First-principles data

compound, symmetry, case, functional, result
trigonal Hf4Hg3N2Tl(0001) surface, "P-3m1, #164", -, r2SCAN, work function Φ 4.50 eV
tetragonal AlOs4ScTaTi(201) surface, "P4/mmm, #123", -, PBEsol, surface formation energy 3.20 J/m²
tetragonal BiHf2RbTa5, "P4/nmm, #129", NM calculation, r2SCAN+rVV10, ρ 12.01 g/cm³; energy of cohesion 6.58 eV/atom; DOS at EF 1.046 per eV per atom
tetragonal MoO5S, "P4/n, #85", -, r2SCAN, ρ 4.34 g/cm³; E_compound − E_competing phases 57 meV atom⁻¹; energy of cohesion 4.88 eV/atom
orthorhombic AsCdIZn, "Pna21, #33", -, r2SCANh, computed band gap Eg 2.01 eV
rhombohedral tin disulfide (SnS2), "R-3m, #166", -, r2SCAN+rVV10, volume per atom 23.1 A^3/atom
tetragonal barium cuprate (BaCuO2), "P42/mmc, #131", -, r2SCANh, computed band gap Eg 1.48 eV
rhombohedral B6NpO12, "R-3, #148", -, r2SCAN, G 22 GPa; elastic modulus 56 GPa
Mg3Sb2As2O6F6, Fmm2, wavelength: 589, HSE06 with independent particles, α_HSE06(589 nm) 0 per μm; electronic contribution to the relative permittivity from HSE06 bands at the independent-particle level 3.09; Abbe value based on the HSE06 electronic structure 33.1
Ca2LaReO4(PO4)2, I41/amd, (100) surface, r2SCAN, surface formation energy 0.45 J/m²
wurtzite zinc sulfide(10-10) surface, "P63mc, #186", -, r2SCAN+rVV10, surface formation energy 0.64 J/m²
tetragonal B2GaMo2(001) surface, "I-4m2, #119", slab: large, RPBE, DFT-RPBE adsorption energy E_ads of H -0.24 eV